Computed values

We ran DFT (r2SCAN) on an iron-for-tellurium substitution in paratellurite (tellurium(IV) oxide) (remark: this charge state isn't settled) and found that its closest iron–oxygen distance, charge state +5 is 1.68 Å, its Fe displacement from the ideal lattice site, charge state +5 is 1.01 Å, its closest iron–oxygen distance, charge state +1 is 1.66 Å, its Fe displacement from the ideal lattice site, charge state +1 is 0.32 Å, its closest iron–oxygen distance, charge state 0 is 1.75 Å and its Fe displacement from the ideal lattice site, charge state 0 is 0.48 Å.